With G0W0@ωB97X-D3(BJ)//ωB97X-D3(BJ), we obtain for gaseous Sn(OH)2 (name: dihydroxotin) (remark: not checked against measurements) an ionisation energy of occupied level 2, counted from the highest, degenerate levels grouped of 11.1 eV, an ionisation energy of occupied level 3, counted from the highest, degenerate levels grouped of 11.8 eV, an ionisation energy of occupied level 4, counted from the highest, degenerate levels grouped of 12.0 eV, an ionisation energy of occupied level 5, counted from the highest, degenerate levels grouped of 13.4 eV, an ionisation energy of occupied level 6, counted from the highest, degenerate levels grouped of 16.0 eV and an ionisation energy of occupied level 7, counted from the highest, degenerate levels grouped of 17.2 eV.

Calculations on gaseous GaHI2 (name: hydridodiiodogallium) with G0W0@ωB97X-D3(BJ)//ωB97X-D3(BJ) (remark: not checked against measurements) yield an ionisation energy of occupied level 2, counted from the highest, degenerate levels grouped of 10.0 eV, an ionisation energy of occupied level 3, counted from the highest, degenerate levels grouped of 10.1 eV, an ionisation energy of occupied level 4, counted from the highest, degenerate levels grouped of 10.6 eV, an ionisation energy of occupied level 5, counted from the highest, degenerate levels grouped of 11.4 eV, an ionisation energy of occupied level 6, counted from the highest, degenerate levels grouped of 12.0 eV and an ionisation energy of occupied level 7, counted from the highest, degenerate levels grouped of 15.3 eV.